{"formula": "As4 Si3", "sg": "P31c, No. 159", "case": "Al_Si (site 2 of 2), 1-in-12 replacement", "xc": "PBEsol", "energy of substitution [eV]": -0.58}
{"formula": "InAl2P2As", "sg": "Imm2", "xc": "PBEsol", "remark": "doubtful", "static relative permittivity": 12.1}
{"formula": "Be1 Br2", "sg": "Ibam, No. 72", "xc": "LDA", "remark": "doubtful: it includes the strain energy of another functional's geometry", "formation enthalpy [eV/atom]": -1.29, "experiment": "formation enthalpy = -353.5 kJ/mol (298.15 K)"}
{"formula": "Ga2 N4 Sc1 Y1", "sg": "P2/m, No. 10", "xc": "LDA", "formation enthalpy [eV/atom]": -1.19}